Computed values

- InLaPd2 in P63/mmc: r2SCAN total magnetic moment per atom 0.00 μB/atom